Computed values

Q: What does rev-vdW-DF2 give for the band of the Si-O stretch of OH bonded to Si (the lower in wavenumber of 2 such; 5 modes per cell) on α-quartz SiO2(10-10) (7.6 vicinal silanols nm⁻²) (1.3 nm² cell)?
A: The average length of the bonds undergoing the stretching vibration is 1.647 angstrom.

Task: estimate the DFT (PBEsol) result for the band of the C-C stretch of CH3 bonded to C (mixed with the symmetric N-C stretch of CH2 bonded to C and N; the 2nd highest in wavenumber of 3 such; one mode per cell) at the reacting site after the step Si-H* + Hf(NEt2)4 → Si-Hf(NEt2)3* + HNEt2 on H/Si(100)-(2×1) at 1 ML coverage (one H on each dimerized Si) (1.2 nm² cell) (remark: the product may have lower forms).
Answer: average length of the bonds undergoing the stretching vibration 1.521 angstrom

Q: What does r2SCAN+rVV10 give for the band of the antisymmetric N-H stretch of hydrogen-bonded NH2 bonded to Si (one mode per cell) at the reacting site after the step N-H* + HfCl4 → N-HfCl3* + HCl on amorphous Si3N4 at surface coverages of 4.3 nm⁻² for NH2 and 4.3 nm⁻² for NH (1.2 nm² cell) (remark: one small patch, and a learned potential made the glass; the product may have lower forms)?
A: The average length of the bonds undergoing the stretching vibration is 1.007 angstrom, the Cartesian spring constant between the bonded atoms along the internuclear axis is 42.7 eV/Å² and the HB length (H...N) is 2.19 angstrom.

Task: estimate the DFT (PBEsol) result for the band of the Hf-O stretch of OH bonded to Hf (one mode per cell) at the reacting site before the step O-H* + O-MoO2Cl* → (O)2MoO2* + HCl (earlier: MoO2Cl2 binds at O-H and loses Cl as HCl) on hydroxylated m-HfO2(-111) (2.3 terminal OH and 2.3 μ-OH per nm²) (1.3 nm² cell) (remark: other bonds also changed, which the equation doesn't show).
Answer: average length of the bonds undergoing the stretching vibration 2.043 angstrom